crystal; space group; system; theory; remark; result; experimental value
CoAl; Pm-3m; on the lattice of IrAl; vdW-DF-cx; -; calculated E_g 0.00 eV; unstrained CoAl (Pm-3m): band gap = 0 eV (metallic, no gap)
chalcopyrite ZnGeAs2; -; -; GGA-PBEsol; -; melting point 861.6 K; melting point = 875 °C (chalcopyrite)
Ga5AlP6; P3m1; -; GGA-PBE; -; "lattice parameter a 3.882 Å; unit cell dimension c 19.18 Å; volumetric mass density 3.723 g/cm^3; average nearest-neighbor distance 2.381 Å"; -
TiMoGe2Si2; C2; -1.2% biaxial strain in the (100) plane; GGA-PBEsol; -; volume per atom 14.1 Å3/atom; -
Ti5Al2C3; R-3m; +1% uniaxial strain along [1-100]; GGA-PBEsol; -; "mean density of states in a window of roughly ±0.2 eV centred on E_F 0.310 states/eV per atom; energy difference ΔE with respect to the unstrained lattice 1.230 meV atom⁻¹; uniaxial stress σ (positive in tension) 3.158 GPa"; -
Ga5ScN6; Cm; on the lattice of Ga5AlN6; WC; -; calculated E_g 2.51 eV; -
SnGeO4; Cmmm; +3% biaxial strain in the (010) plane, other dimensions held; GGA-PBE; without LO-TO splitting; top zone-centre optical mode 692 cm⁻¹; -
SnSSe; P3m1; on the lattice of ZrSSe; rev-vdW-DF2; -; incompressibility 44 GPa; -